DFT results

DFT-PBEsol predicts that Ge2Si3(001) (space group C2/m) (16.0 Å thick hydrogen-passivated film) has a valence band maximum below the vacuum level of 4.6 eV.
RPBE predicts that SnGeO4(100) (space group Cmmm) (film thickness 12.9 Å) has a valence band maximum below the vacuum level of 7.7 eV.
DFT (LDA) predicts that SrNiO2(001) (space group Cmcm) (film thickness 7.4 Å) has a valence band maximum below the vacuum level of 3.2 eV.
HSE06@PBE predicts that the (11-20) surface of MgZnO2 (space group P3m1) (8.2 Å film) has a valence band maximum below the vacuum level of 7.2 eV.